| Crystal | Symmetry | Functional | Remark | Energy of mixing from Pt and Au in the Fm-3m structure [meV/atom] |
|---|---|---|---|---|
| PtAu | P4/mmm | r²SCAN+SOC | doubtful: it includes the strain energy of another functional's geometry | 70.81 |